compound	case	method	remark	net growth per cycle of copper at a deposition temperature of 200 °C [atoms/nm²]	net growth per cycle of copper at a deposition temperature of 300 °C [atoms/nm²]
thermal ALD of Cu on Cu(111) from Cu(P(CH3)3)Cp, then NH3	doses: 10 Pa for 2 s then 100 Pa for 10 s, with 5 s purges	a mean-field microkinetic model on rev-vdW-DF2 (worse than guessing on published processes)	this model missed its lab check; the precursor already loosens a ligand as it lands; the model has no sink for the precursor's carbon, so any that stays limits growth; no growth of Cu, with solid C favoured; that may be false, as this functional puts deposition too far uphill	0.00	0.015